- Ca6In5Al (space group No. 65): DFT-r2SCAN bare intraband plasma frequency ħω_p 6.04 eV, minimum Drude plasma frequency over polarization directions 5.91 eV, lowest plasmon frequency 10.73 eV, localised surface plasmon Q factor (−ε1/ε2) for 633 nm light 0.83, absorptance averaged over the solar spectrum in the opaque limit 33 %, T_lum (film thickness 10 nm) 37 %
- YbGa2Al2 (space group I4/mmm): DFT-r2SCAN mean atoms-in-molecules (AIM) basin volume for Yb 17.5 Å³, mean atoms-in-molecules (AIM) basin volume for Ga 27.4 Å³, mean atoms-in-molecules (AIM) basin volume for Al 11.5 Å³
- Rb2BiNpSe4 (space group No. 10): r2SCAN+rVV10 shifted to the HSE06 gap calculated E_onset − Eg 0.60 eV, energy at which direct absorption first reaches 10 per micrometre 3.02 eV, α at 589 nm (direct transitions only) 0.14 per μm, ideal solar cell efficiency for a 0.5 μm thick absorber with direct absorption only 12.0 %
- K2PbBi2O6 (space group No. 12): r2SCAN shifted to the HSE06 gap calculated E_onset − Eg 0.60 eV, energy at which direct absorption first reaches 10 per micrometre 3.24 eV, α at 589 nm (direct transitions only) 0.00 per μm, ideal solar cell efficiency for a 0.5 μm thick absorber with direct absorption only 3.0 %
- Ca7MgZn2 (space group No. 139): DFT-r2SCAN number of electrons in occupied 3d states per Zn atom 10, occupied Zn 3d band center relative to the Fermi level -7.07 eV
- NiPt3 (space group No. 44): r2SCAN + spin-orbit coupling MAE per unit volume 2.36 MJ/m³, E_MCA 0.85 meV per magnetic atom, μ₀H_a 15 T, magnetic hardness parameter κ 4.49, theoretical maximum energy product 29 kJ/m³, μ₀M_spin 0.38 T
- Hf3CoTe (space group No. 11): DFT-r2SCAN dNN(Hf–Co) 2.44 Å, dNN(Hf–Te) 2.88 Å
- C10H10CdCl2N2 (space group P21/c): r2SCAN+rVV10 shifted to the HSE06 gap refractive index extrapolated to infinite wavelength 1.76, optical dielectric constant 3.08, refractive index n (λ = 589 nm) 1.79, long-wavelength Δn 0.253, birefringence (λ = 589 nm) 0.277, Abbe's number 31
- alpha-CuInSe2: DFT-r2SCAN reflectance (λ = 450 nm) 25 %, reflectance (λ = 550 nm) 28 %, reflectance (λ = 633 nm) 33 %, reflectance (λ = 650 nm) 34 %
- C36H26S4 (space group P-1): r2SCAN+rVV10 electron effective mass at 7° from the b axis 0.75 mₑ, electron eff. mass (11° off the (100) normal) 2.9 mₑ
- Ba5Au2 (space group No. 15): DFT-r2SCAN number of electrons in occupied 5p states per Ba atom 6.0, occupied Ba 5p band center relative to the Fermi level -14.54 eV, number of electrons in occupied 5d states per Au atom 9.8, occupied Au 5d band center relative to the Fermi level -4.61 eV
- Ac2ScVO6 (space group No. 14): r2SCAN+U mean atoms-in-molecules (AIM) basin volume for Sc 7.9 Å³, mean atoms-in-molecules (AIM) basin volume for Ac 20.4 Å³, mean atoms-in-molecules (AIM) basin volume for V 7.7 Å³, mean atoms-in-molecules (AIM) basin volume for O 12.7 Å³